Simulation summary

crystal; case; functional; remark; result
gaseous SnMe3Et⁺; doublet, cation of: ethyltrimethyltin; ωB97X-D3(BJ); -; "shortest centre–ligand Sn–C bond distance 2.106 Å; maximum centre-to-ligand Sn–C distance 2.491 Å; smallest C–Sn–C bond angle 97 degrees; largest carbon–tin–carbon bond angle 119 degrees"
gaseous SnMe3(NHtBu)⁻; doublet, anion of: (tert-butylamido)trimethyltin; ωB97X-D3(BJ); the ion is at best metastable; "shortest centre–ligand Sn–C bond distance 2.184 Å; maximum centre-to-ligand Sn–C distance 2.293 Å; Sn–N interatomic distance 2.249 Å; smallest C–Sn–C bond angle 94 degrees; largest carbon–tin–carbon bond angle 102 degrees; minimum C-Sn-N angle 89 degrees"
gaseous Sn(allyl)2⁻; doublet, rearranged, anion of: bis(allyl)tin; ωB97X-D3(BJ); -; minimum interatomic separation between Sn and C 2.263 Å
gaseous SnMe(vinyl); name: methyl(vinyl)tin; ωB97X-D3(BJ); -; "shortest centre–ligand Sn–C bond distance 2.156 Å; maximum centre-to-ligand Sn–C distance 2.177 Å; angle subtended at Sn by two C atoms 94 degrees"
gaseous SnMe3(OPh)⁻; doublet, anion of: trimethyl(phenoxo)tin; ωB97X-D3(BJ); -; "shortest centre–ligand Sn–C bond distance 2.165 Å; maximum centre-to-ligand Sn–C distance 2.256 Å; Sn–O interatomic distance 2.295 Å; smallest C–Sn–C bond angle 98 degrees; largest carbon–tin–carbon bond angle 104 degrees; minimum C-Sn-O angle 86 degrees"
gaseous SnMe2Et; name: ethyldimethyltin; ωB97X-D3(BJ); -; "shortest centre–ligand Sn–C bond distance 2.154 Å; maximum centre-to-ligand Sn–C distance 2.162 Å; angle subtended at Sn by two C atoms 107 degrees"
gaseous SnMe3Et; -; PBE0-D3(BJ); -; "minimum Sn-C distance from the central atom to a ligand 2.151 Å; maximum centre–ligand Sn–C bond distance 2.159 Å; IAO atomic charge at the Sn center 1.17 e; QTAIM charge on the central Sn 1.59 e"
gaseous SnMe3Cl⁻; doublet, anion of: chlorotrimethyltin; ωB97X-D3(BJ); -; "shortest centre–ligand Sn–C bond distance 2.170 Å; maximum centre-to-ligand Sn–C distance 2.248 Å; Sn–Cl interatomic distance 2.714 Å; smallest C–Sn–C bond angle 98 degrees; largest carbon–tin–carbon bond angle 103 degrees; minimum C-Sn-Cl angle 92 degrees"
gaseous SnMe3Ph; -; PBE0-D3(BJ); -; "minimum Sn-C distance from the central atom to a ligand 2.144 Å; maximum centre–ligand Sn–C bond distance 2.147 Å; IAO atomic charge at the Sn center 1.17 e; QTAIM charge on the central Sn 1.62 e"
gaseous SnMe2(OMe); name: methoxodimethyltin; ωB97X-D3(BJ); -; "shortest centre–ligand Sn–C bond distance 2.144 Å; maximum centre-to-ligand Sn–C distance 2.156 Å; Sn–O interatomic distance 1.984 Å; angle subtended at Sn by two C atoms 111 degrees; minimum C-Sn-O angle 101 degrees; maximum C-Sn-O angle 105 degrees"
gaseous SnMe2(CF3)⁺; singlet, cation of: dimethyl(trifluoromethyl)tin; ωB97X-D3(BJ); -; "shortest centre–ligand Sn–C bond distance 2.092 Å; maximum centre-to-ligand Sn–C distance 2.201 Å; smallest C–Sn–C bond angle 115 degrees; largest carbon–tin–carbon bond angle 129 degrees"
gaseous SnCp(OH)⁻; doublet, rearranged, anion of: (cyclopentadienyl)(hydroxo)tin; ωB97X-D3(BJ); -; "minimum interatomic separation between Sn and C 2.483 Å; Sn–O interatomic distance 2.070 Å"
gaseous Sn(allyl)Cl3⁺; doublet, rearranged, cation of: (allyl)trichlorotin; ωB97X-D3(BJ); -; "minimum interatomic separation between Sn and C 2.308 Å; minimum interatomic separation between Sn and Cl 2.251 Å"